formula & method & newly formed Ir–N bond distance in product 1 [angstrom] & BO_Mayer(Ir–N) of the new bond in product 1 & net atomic charge of Ir in the first product by Hirshfeld partitioning [e] & new H–Cl bond length in the second product [angstrom] & H–Cl Mayer bond order in the second product (new bond) \\
\hline
protolytic ligand substitution of IrCl(CO)3(g) with (CH3)3CNH2(g) that produces Ir((CH3)3CNH)(CO)3(g) and releases HCl(g) & ωB97X-D3(BJ) & 1.97 & 0.83 & 0.04 & 1.28 & 0.99 \\